Computed values

Y3MnAl3SiGe in P-6 / GGA-PBEsol / average volume per atom 18.9 Å3/atom